Simulation summary

NpO(AsO$_{4}$) (#15), Np-237 Moessbauer spectrometry by r²SCAN => neptunium isomer shift referenced to NpAl$_{2}$ -35 mm/s
BeNH (P4/nmm) by HSE => calculated energy band gap 4.65 eV
IrAg$_{3}$Cl$_{6}$F$_{2}$ (C2/m, No. 12) by r²SCAN => mean Bader atomic volume of silver 18.6 Å3, mean Bader atomic volume of iridium 14.0 Å3, mean Bader atomic volume of chlorine 25.3 Å3, mean Bader atomic volume of fluorine 14.6 Å3
ScVGe (I4/mmm) by r²SCAN => elastic constant C$_{11}$ 126 GPa, elastic constant C$_{12}$ 83.2 GPa, elastic constant C$_{13}$ 63.3 GPa, elastic constant C$_{33}$ 216 GPa, elastic constant C$_{44}$ 74.7 GPa, elastic constant C$_{66}$ 102 GPa
KAu(SeO4)2 (C2/m) by r²SCAN => Se–O nearest-neighbor distance 1.61 Å, Au–O nearest-neighbor distance 2.00 Å, K–O nearest-neighbor distance 2.72 Å
ordered NbW$_{1.5}$Mo$_{1.5}$ (#71) by r²SCAN => bare plasma frequency ω$_{pl}$ 6.96 eV, v$_{F}$,rms 8.41 ×10⁵ m/s, interconnect figure of merit ρλ 9.15 ×10⁻¹⁶ Ω m², min. plasma freq. 6.54 eV, Drude plasma energy (maximum over directions) 7.16 eV, product of bulk resistivity and mean free path (ρ$_{0λ}$) along the optimal axis 8.70 ×10⁻¹⁶ Ω m²
C4H4CdN10 (Pbcn) by r²SCAN+rVV10 => N–H nearest-neighbor distance 1.01 Å, minimum N–N interatomic distance 1.29 Å, C–N nearest-neighbor distance 1.34 Å, Cd–N nearest-neighbor distance 2.28 Å
LiNb2B6 (P6/mmm) by r²SCAN => resistivity × MFP, worst axis 17.8 ×10⁻¹⁶ Ω m²
MnCrO4 (P2/c) by HSE => calculated energy band gap 1.32 eV
La$_{2}$Pd$_{6}$SiB (#166) by r²SCAN => number of electrons in occupied 3p states per Si atom 3.0, E$_{F}$-referenced center of mass of the occupied Si 3p partial DOS -3.19 eV, number of electrons in occupied 2p states per B atom 2.5, E$_{F}$-referenced center of mass of the occupied B 2p partial DOS -4.36 eV
alpha-AgSO$_{4}$ (#15) by r²SCAN => electron effective mass m* 3.30 m₀
Y$_{5}$SiS$_{4}$ (#87) by r²SCAN => rigidity modulus 56.9 GPa, tensile modulus 141 GPa, Poisson's ratio (μ) 0.24, density ρ 4.53 g/cm3, inverse volume compressibility 89.9 GPa, universal anisotropy index A^U 0.90
Mn2VF8 (I-42m) by r²SCAN+U => depth of the other spin channel's band edge below the valence band maximum 2.50 eV, width of the fully spin-polarized energy window above the CBM 1.57 eV
Y$_{2}$AlCrO$_{6}$ (#14) by r²SCAN+U => elastic constant C$_{11}$ 351 GPa, elastic constant C$_{12}$ 153 GPa, elastic constant C$_{13}$ 134 GPa, elastic constant C$_{22}$ 328 GPa, elastic constant C$_{23}$ 137 GPa, elastic constant C$_{33}$ 358 GPa
La$_{2}$SiO$_{4}$(CO$_{3}$) (#2) by r²SCAN => elastic constant C$_{45}$ 5.9 GPa, elastic constant C$_{46}$ 6.4 GPa, elastic constant C$_{56}$ -1.3 GPa
La$_{6}$ZnSb$_{2}$ (#189) by r²SCAN+rVV10 => density of states at the Fermi level 0.59 per eV per atom